Calculated properties

Compound	Symmetry	experiment	Theory	Remark	Result
BaMg6Al2	P4/mmm, #123	-	PET-MAD-S 1.6 (machine-learned potential)	-	modulus of rigidity (Hill average) 21.89 GPa; E_Hill 54.78 GPa; elastic stiffness coefficient c11 74.68 GPa; elastic stiffness coefficient c12 6.79 GPa; elastic stiffness coefficient c13 31.22 GPa; elastic stiffness coefficient c33 43.91 GPa
TiWAl	Cmcm, #63	-	PET-OMat-S (machine-learned potential)	-	modulus of rigidity (Hill average) 60.53 GPa; E_Hill 161.7 GPa; Poisson's ratio from the Hill-averaged bulk and shear moduli 0.336; vL (polycrystal) 5.200 km s⁻¹; transverse elastic wave velocity in the polycrystal 2.586 km s⁻¹; elastic Debye temperature θD 344.2 K
lutetium tantalate (LuTaO4)	C2/m, #12	-	PBEsol	-	modulus of rigidity (Hill average) 46.08 GPa; E_Hill 126.4 GPa; Poisson's ratio from the Hill-averaged bulk and shear moduli 0.371; vL (polycrystal) 5.328 km s⁻¹; transverse elastic wave velocity in the polycrystal 2.409 km s⁻¹
CuInAl3GaSe8	R3m, #160	-	SevenNet-0 (machine-learned potential)	-	modulus of rigidity (Hill average) 17.77 GPa; E_Hill 49.12 GPa; elastic stiffness coefficient c11 106.9 GPa; elastic stiffness coefficient c12 53.95 GPa; elastic stiffness coefficient c13 46.29 GPa; elastic stiffness coefficient c33 120.4 GPa
In2Al2PBi3	P-4m2, #115	-	PBEsol	-	modulus of rigidity (Hill average) 20.21 GPa; E_Hill 52.73 GPa; elastic stiffness coefficient c11 74.56 GPa; elastic stiffness coefficient c12 25.66 GPa; elastic stiffness coefficient c13 35.12 GPa; elastic stiffness coefficient c33 64.30 GPa
TaMoRhPt	Pmmm, #47	-	PET-OMAD-S (machine-learned potential)	-	modulus of rigidity (Hill average) 144.9 GPa; E_Hill 372.4 GPa; Poisson's ratio from the Hill-averaged bulk and shear moduli 0.285; vL (polycrystal) 5.508 km s⁻¹; transverse elastic wave velocity in the polycrystal 3.021 km s⁻¹; elastic Debye temperature θD 406.3 K
Sn13C	I-4m2, #119	-	PET-OMat-S (machine-learned potential)	-	modulus of rigidity (Hill average) 19.44 GPa; E_Hill 50.11 GPa; elastic stiffness coefficient c11 66.14 GPa; elastic stiffness coefficient c12 21.94 GPa; elastic stiffness coefficient c13 30.85 GPa; elastic stiffness coefficient c33 55.74 GPa
CrCo2	Immm	-	MACE-MPA-0 (machine-learned potential)	-	modulus of rigidity (Hill average) 123.4 GPa; E_Hill 318.2 GPa; highest Γ-point phonon frequency of the simulation cell 236.6 1/cm; Poisson's ratio from the Hill-averaged bulk and shear moduli 0.289; vL (polycrystal) 6.887 km s⁻¹; transverse elastic wave velocity in the polycrystal 3.752 km s⁻¹
KNa2ZnH5	Immm, #71	-	PET-OMat-S (machine-learned potential)	-	modulus of rigidity (Hill average) 19.02 GPa; E_Hill 46.51 GPa; Poisson's ratio from the Hill-averaged bulk and shear moduli 0.223; vL (polycrystal) 4.963 km s⁻¹; transverse elastic wave velocity in the polycrystal 2.964 km s⁻¹; elastic Debye temperature θD 412.7 K
Na2AuH5	I4mm, #107	-	PET-OMAD-S (machine-learned potential)	-	modulus of rigidity (Hill average) 12.48 GPa; E_Hill 31.01 GPa; elastic stiffness coefficient c11 33.18 GPa; elastic stiffness coefficient c12 13.21 GPa; elastic stiffness coefficient c13 13.27 GPa; elastic stiffness coefficient c33 34.77 GPa
CsRhSe2	R-3m, #166	-	PET-OMat-S (machine-learned potential)	-	modulus of rigidity (Hill average) 24.55 GPa; E_Hill 63.14 GPa; elastic stiffness coefficient c11 100.4 GPa; elastic stiffness coefficient c12 28.59 GPa; elastic stiffness coefficient c13 29.86 GPa; elastic stiffness coefficient c33 70.46 GPa
RhIn2	P4/mmm, #123	-	SevenNet-0 (machine-learned potential)	-	modulus of rigidity (Hill average) 18.01 GPa; E_Hill 50.67 GPa; elastic stiffness coefficient c11 132.2 GPa; elastic stiffness coefficient c12 60.65 GPa; elastic stiffness coefficient c13 76.99 GPa; elastic stiffness coefficient c33 120.5 GPa
LiCa2SbO	P4/mmm	-	MACE-MPA-0 (machine-learned potential)	-	modulus of rigidity (Hill average) 44.92 GPa; E_Hill 106.8 GPa; elastic stiffness coefficient c11 110.0 GPa; elastic stiffness coefficient c12 33.65 GPa; elastic stiffness coefficient c13 34.27 GPa; elastic stiffness coefficient c33 91.71 GPa
PbSi5C4Ge2	P3m1, #156	-	SevenNet-0 (machine-learned potential)	doubtful: it relaxed to a cell whose proportions differ from the given one's by over 8%	modulus of rigidity (Hill average) 34.31 GPa; E_Hill 90.70 GPa; elastic stiffness coefficient c11 162.8 GPa; elastic stiffness coefficient c12 71.68 GPa; elastic stiffness coefficient c13 58.08 GPa; elastic stiffness coefficient c33 95.73 GPa
AlB2	P6/mmm	Young's modulus 500 GPa (platelet)	PET-OMAD-S (machine-learned potential)	-	modulus of rigidity (Hill average) 104.8 GPa; E_Hill 264.6 GPa; elastic stiffness coefficient c11 564.4 GPa; elastic stiffness coefficient c12 97.28 GPa; elastic stiffness coefficient c13 -0.44 GPa; elastic stiffness coefficient c33 394.1 GPa
Rb2NaRhH6	P-3m1, #164	-	BLYP	-	modulus of rigidity (Hill average) 7.32 GPa; E_Hill 18.11 GPa; elastic stiffness coefficient c11 24.94 GPa; elastic stiffness coefficient c12 7.17 GPa; elastic stiffness coefficient c13 -0.59 GPa; elastic stiffness coefficient c33 42.12 GPa
BaBe2Sb2	I4/mmm, #139	-	MACE-MPA-0 (machine-learned potential)	doubtful: the cell is unstable against strain in DFT	modulus of rigidity (Hill average) 9.96 GPa; E_Hill 28.19 GPa; elastic stiffness coefficient c11 101.9 GPa; elastic stiffness coefficient c12 26.69 GPa; elastic stiffness coefficient c13 45.09 GPa; elastic stiffness coefficient c33 68.43 GPa
HfTa2Nb3C6	P4/mmm	-	PET-MAD-S 1.6 (machine-learned potential)	-	modulus of rigidity (Hill average) 155.6 GPa; E_Hill 385.8 GPa; elastic stiffness coefficient c11 451.9 GPa; elastic stiffness coefficient c12 216.2 GPa; elastic stiffness coefficient c13 75.26 GPa; elastic stiffness coefficient c33 586.0 GPa
ZrPtS2Te2	P3m1, #156	-	rVV10	-	modulus of rigidity (Hill average) 15.31 GPa; E_Hill 39.88 GPa; elastic stiffness coefficient c11 88.50 GPa; elastic stiffness coefficient c12 31.52 GPa; elastic stiffness coefficient c13 15.77 GPa; elastic stiffness coefficient c33 35.88 GPa
Mg6Zn2N	P4/mmm	-	SevenNet-0 (machine-learned potential)	-	modulus of rigidity (Hill average) 14.80 GPa; E_Hill 40.27 GPa; elastic stiffness coefficient c11 73.47 GPa; elastic stiffness coefficient c12 38.81 GPa; elastic stiffness coefficient c13 39.51 GPa; elastic stiffness coefficient c33 54.80 GPa
YGaGe2	P4/mmm	-	MACE-MPA-0 (machine-learned potential)	-	modulus of rigidity (Hill average) 22.19 GPa; E_Hill 60.27 GPa; elastic stiffness coefficient c11 92.36 GPa; elastic stiffness coefficient c12 68.50 GPa; elastic stiffness coefficient c13 56.66 GPa; elastic stiffness coefficient c33 91.58 GPa
In7P3As4	R3m	-	PET-OMAD-S (machine-learned potential)	-	modulus of rigidity (Hill average) 27.19 GPa; E_Hill 70.51 GPa; elastic stiffness coefficient c11 100.9 GPa; elastic stiffness coefficient c12 39.48 GPa; elastic stiffness coefficient c13 32.84 GPa; elastic stiffness coefficient c33 107.8 GPa
Mg3HfZr2N6	C2/m, #12	-	MACE-MPA-0 (machine-learned potential)	-	modulus of rigidity (Hill average) 112.8 GPa; E_Hill 275.4 GPa; highest Γ-point phonon frequency of the simulation cell 594.3 1/cm; Poisson's ratio from the Hill-averaged bulk and shear moduli 0.221; vL (polycrystal) 7.116 km s⁻¹; transverse elastic wave velocity in the polycrystal 4.259 km s⁻¹
LaAgSSe	R-3m	-	MACE-MPA-0 (machine-learned potential)	doubtful: the cell is unstable against strain in DFT	modulus of rigidity (Hill average) 13.09 GPa; E_Hill 36.42 GPa; elastic stiffness coefficient c11 84.19 GPa; elastic stiffness coefficient c12 48.32 GPa; elastic stiffness coefficient c13 40.89 GPa; elastic stiffness coefficient c33 74.59 GPa